Computed values

* tetragonal AgIn₃Sb₂Te₂ (P-4m2): GAM lowest optical phonon frequency at Γ (imaginary shown as negative) 27.94 cm⁻¹
* rhombohedral BiCa₂IO₆ (R3): SevenNet-0 (machine-learned potential) lowest optical phonon frequency at Γ (imaginary shown as negative) 98.02 cm⁻¹
* monoclinic PtS₂SeSnTe (C2/m), under uniaxial strain of +1.2% in the [010] direction: rVV10 lowest optical phonon frequency at Γ (imaginary shown as negative) 60.89 cm⁻¹
* cubic N₂PTl (Fd-3m): HSE (remark: doubtful) lowest optical phonon frequency at Γ (imaginary shown as negative) -161.4 cm⁻¹
* In6WO12 (R-3): r²SCAN lowest optical phonon frequency at Γ (imaginary shown as negative) 92.99 cm⁻¹, one-third of the trace of the high-frequency dielectric tensor 4.821, long-wavelength index of refraction (isotropic average) 2.196, Δn (ne − no) -0.063
* B2 AlNi (Pm-3m), sheared by +1.5% between the [110] and [001] axes: EAM (force field) lowest optical phonon frequency at Γ (imaginary shown as negative) 314.0 cm⁻¹
* tetragonal CdKO₄P (I-4): MACE-MPA-0+D3(BJ) (machine-learned potential) lowest optical phonon frequency at Γ (imaginary shown as negative) 43.67 cm⁻¹
* tetragonal Mg₄PdSn (I422), with the lattice vectors of Mg₄PdAl: r²SCAN lowest optical phonon frequency at Γ (imaginary shown as negative) 87.14 cm⁻¹
* Rh3IrAl4 (P4/mmm): GGA-PBEsol lowest optical phonon frequency at Γ (imaginary shown as negative) 85.38 cm⁻¹, ρph(300 K) in the ab plane 4.909 μΩ-cm, c-axis ρe-ph at 300 K 5.344 μΩ-cm, electron-phonon coupling strength λ 0.134, average distance an electron travels between collisions at 300 K 58.31 nm
* cubic CoNiZnZr (F-43m), under uniaxial strain of -0.5% in the [111] direction: PET-OMat-S (machine-learned potential) lowest optical phonon frequency at Γ (imaginary shown as negative) 154.2 cm⁻¹
* Sr2YNbO6 (C2/m): GGA-PBEsol lowest optical phonon frequency at Γ (imaginary shown as negative) 67.41 cm⁻¹, one-third of the trace of the high-frequency dielectric tensor 4.657, long-wavelength index of refraction (isotropic average) 2.158
* Sb2SnSe5 (P1), -2.4% biaxial strain in the (001) plane: rVV10 lowest optical phonon frequency at Γ (imaginary shown as negative) 35.22 cm⁻¹